At the HISS level, the (100) surface of monoclinic ordered Hg₀.₆Zn₀.₄Te (C2, #5) (5.0 Å thick) shows a calculated energy gap of 2.77 eV. According to r2SCAN+D3(BJ), monoclinic Bi₄Se₂S (C2/m, #12) has a volume per atom of 29.9 Å3/atom. At the DFT (r2SCAN) level, neutral Pd on the Sb site (site 2 of 2) in tetragonal GaPd₁₂Sb₃ (P4/mmm, #123) (supercell size: 32 atoms) shows a DOS within ~0.4 eV of EF of 0.540 states/eV per atom. At the DFT (PBEsol) level, the (100) surface of tetragonal ordered Zr₀.₂₅Ti₀.₇₅N (I4/mmm, #139) (6.5 Å thick) shows a surface energy per unit area of 1.43 J/m2. At the rev-vdW-DF2 level, hexagonal CuMgP (P6₃mc, #186) (remark: doubtful) shows an average electron effective mass of 0.33 m0. At the DFT (LDA) level, Fe4Co5Al3 (Imm2) shows a DOS within ~0.4 eV of EF of 0.645 states/eV per atom, a spin polarization near EF of -14.24 % and a maximum local spin moment of 2.533 Bohr magnetons. According to DFT (r2SCAN), rhombohedral Co₃MoSi₄ (R3, #146) has a cell length a of 6.378 Å, a c of 8.019 Å, a calculated density of 6.791 g/cm^3, a mean NN distance of 2.311 Å and an average bond length from Si to its 13 closest atoms of 2.617 Å. According to DFT (PBEsol), Zn substituting for Si in TaNiSi (R-3m) (1 in 8) has a ΔE_sub of 1.17 eV. At the MACE-MPA-0 (machine-learned potential) level, a neutral Co vacancy (site 4 of 4) in Ta2NbWCo8 (P3m1) (36-atom cell, from the pure elements) shows a formation enthalpy of 1.90 eV. At the PET-OMat-S (machine-learned potential) level, tetragonal Ag₃PdSc₄ (P4/mmm, #123) (remark: without LO-TO splitting) shows a highest-frequency Γ mode without LO–TO splitting of 222 cm⁻¹. According to DFT (r2SCAN), the (001) surface of Ti3Cu2O (P4132) (10.0 Å film) has a mean NN distance of 2.152 Å, a slab thickness between the outermost nuclei of 9.104 Å and a shortest interatomic distance d_min of 1.895 Å. At the hybrid DFT (HSE06) level, neutral S on the Ge site in monoclinic Sc₆Ge₂PS₃ (C2/m, #12) (supercell size: 36 atoms) shows a DOS within ~0.4 eV of EF of 0.238 states/eV per atom. At the MS-PBEl level, a Cl-on-O substitution (site 2 of 4) in orthorhombic Ru₂CaSrO₆ (Amm2, #38) (site fraction 1/18) shows a DOS within ~0.4 eV of EF of 0.612 states/eV per atom. At the DFT (PBEsol) level, a Fe-on-Al substitution in orthorhombic Al₄ZnNi (Fddd, #70) (site fraction 1/16) shows a ΔE_sub of 1.39 eV. According to DFT (PBEsol), a neutral N vacancy (site 1 of 2) in monoclinic AlSc₂Y₃N₆ (C2/m, #12) (supercell size: 36 atoms) has a calculated largest energy gap near the Fermi level of 0.304 eV and a calculated occupied-unoccupied gap of 0.000 eV. At the hybrid DFT (HSE06) level, a Cd-on-Ag substitution (site 1 of 2) in trigonal AgBa₂ (P31m, #157) (site fraction 1/9) shows a ΔE_sub of -0.18 eV. At the HISS level, the (11-20) surface of trigonal NaKPH (P3m1, #156) (9.9 Å thick) shows a calculated energy gap of 1.64 eV. According to DFT (PBEsol), monoclinic BiCo₂Nb₆Sb (Pm, #6) has a volume per atom of 17.7 Å3/atom. According to DFT (r2SCAN), ScMnFe4 (F-43m) has a DOS within ~0.4 eV of EF of 1.116 states/eV per atom, a spin polarization near EF of -60.45 % and a maximum local spin moment of 3.848 Bohr magnetons. In experiments on HfN (Fm-3m), the work function is 3.7 eV. At the rev-vdW-DF2 level, the (10-10) surface of hexagonal HfN (P6₃/mmc, #194) (10.8 Å thick) shows a work function φ of 3.79 eV. According to DFT (LDA), a neutral Fr vacancy (12-fold site) in cubic IrFr₃F₆ (Fm-3m, #225) (pure-element reservoirs, 40-atom supercell) (remark: doubtful: it includes the strain energy of another functional's geometry) has a formation enthalpy of 2.59 eV. At the DFT (PBEsol) level, a Co-on-Au substitution in A15 AuTi₃ (dopant: Co, 25%) shows a DOS within ~0.4 eV of EF of 1.178 states/eV per atom. At the HISS+SOC level, a (10-10) thin film of Sn₃NiRu₂Sc₃ (thickness t ≈ 13 Å (ordered-cell indices), Hf substitution at the outermost Sc sites) shows a DOS within ~0.2 eV of EF of 0.434 states/eV per atom. According to GAM, a S-on-C substitution in monoclinic GaCoFe₂C (P2/m, #10) (site fraction 1/6) (remark: doubtful: it includes the strain energy of another functional's geometry) has a ΔE_sub of 1.54 eV.